We ran r2SCAN+rVV10 on Ba1 Na2 O2 (P-3m1) and found that its formation enthalpy is -1.96 eV/atom. When wurtzite GaAs is calculated with HSE06+D3, the formation enthalpy is -0.41 eV/atom. As measured, GaAs (F-43m) has a formation enthalpy of -17 kcal/mol (298 K). When Cs2AgSbBr6 double perovskite (Fm-3m) is calculated with r2SCAN+rVV10, the formation enthalpy is -1.24 eV/atom. We ran optB86b-vdW on Ti4CCl4 (P-3m1) and found that its formation enthalpy is -1.48 eV/atom. When Hf3 Ni1 Si3 W2 (Amm2) is calculated with r2SCAN meta-GGA, the formation enthalpy is -0.70 eV/atom. When Al1 Ba2 K1 Te4 (I-42m) is calculated with r2SCAN meta-GGA, the formation enthalpy is -1.47 eV/atom. When Al2 Ru1 (Fddd) is calculated with r2SCAN+rVV10, the formation enthalpy is -0.75 eV/atom. When Hg1 O3 Ta1 (P-31m) is calculated with HSE06 hybrid DFT, the formation enthalpy is -2.14 eV/atom. When Ca1 H2 Pt1 (P4/mmm) is calculated with DFT (PBEsol), the formation enthalpy is -0.68 eV/atom. We ran r2SCAN meta-GGA on RbCd2 (Fd-3m) and found that its formation enthalpy is -0.03 eV/atom. When Gd1 Os4 Sb12 (Im-3) is calculated with r2SCAN meta-GGA, the formation enthalpy is -0.19 eV/atom. We ran r2SCAN meta-GGA on C4 Hg1 N4 S4 Zn1 (I-4) and found that its formation enthalpy is 0.09 eV/atom. We ran r2SCAN+rVV10 on I8 Sn1 Sr3 (R-3m) and found that its formation enthalpy is -1.57 eV/atom. When Al3 Cl1 Na4 O12 Si3 (P6_3) is calculated with r2SCAN meta-GGA, the formation enthalpy is -2.89 eV/atom. Measurements on Na8Al6Si6O24Cl2 (sodalite, P-43n) find a formation enthalpy of -13458 kJ/mol (298.15 K). When Be3 Pt4 (I4_1/amd) is calculated with r2SCAN meta-GGA, the formation enthalpy is -0.73 eV/atom. When N4 Zr3 (R-3m) is calculated with r2SCAN+rVV10, the formation enthalpy is -1.83 eV/atom.